DFT results

Q: What does r²SCAN give for the (10-11) surface of Mn3Sb2 [R-3m] (4.5 Å film)?
A: The net magnetization is 2.34 Bohr magnetons per atom.

Q: What does HSE06+D3(BJ) give for a two-dimensional crystal of Hf2VS3Se3 [Cm] (1 layer)?
A: The net magnetization is 0.11 Bohr magnetons per atom.

Task: estimate the MS-PBEl result for VPd5 [Cmmm].
Answer: net magnetization 0.23 Bohr magnetons per atom

Task: estimate the PBEsol result for KReCl4F2 [I4/mmm].
Answer: net magnetization 0.25 Bohr magnetons per atom

Q: What does PBEsol give for the (1 0 1) surface of Cr5Rh [P4/mmm] (10.8 Å film) (remark: doubtful)?
A: The net magnetization is 0.35 Bohr magnetons per atom.

Q: What does PBEsol give for the (100) surface of KEuPdO3 [C2/m] (6.3 Å film)?
A: The net magnetization is 1.00 Bohr magnetons per atom.

Q: What does r²SCAN give for Fe6PdPt [P4/mmm] (remark: doubtful: this method may have relaxed the cell to another structure than the given one)?
A: The net magnetization is 2.33 Bohr magnetons per atom.

Q: What does vdW-DF-cx+SOC give for UFe2Si2 [I4/mmm]?
A: The net magnetization is 0.01 Bohr magnetons per atom.

Q: What does PBEsol give for the (10-10) surface of Ta2Fe3Co [P6_3/mmc] (8.1 Å film)?
A: The net magnetization is 0.73 Bohr magnetons per atom.

Q: What does PBEsol give for V3CrPt4 [I4/mmm] (remark: doubtful)?
A: The net magnetization is 0.08 Bohr magnetons per atom.

Q: What does optB88-vdW give for Y6MnSn2 [P-62m]?
A: The net magnetization is 0.00 Bohr magnetons per atom.

Task: estimate the PBEsol result for the (1 0 0) surface of YFe4Si2 [P4_2/mnm] (10.5 Å film).
Answer: net magnetization 0.60 Bohr magnetons per atom